intermetallic In₄Sn₅ (I4/mmm, tetragonal) was studied in DFT (r2SCAN), where its lattice constant a equals 10.03 Å and its lattice constant c equals 4.824 Å.

intermetallic Cu₄Al₃ (R3̄, rhombohedral) was studied in DFT (r2SCAN), where its lattice constant a equals 10.97 Å and its lattice constant c equals 5.081 Å.

Within DFT-PBEsol, intermetallic Sr₂CaAg₂ (P4/mbm, tetragonal) is found to have a lattice constant a of 8.255 Å and a lattice constant c of 4.585 Å.

Ru substituting for Ti in L12 TiPt3 (Pm-3m) (1 in 8) was studied in DFT (r2SCAN), where its lattice constant a equals 3.923 Å, its mean distance from the doped site to its 12 nearest neighbours equals 2.800 Å and its change in volume per atom equals 0.188 %.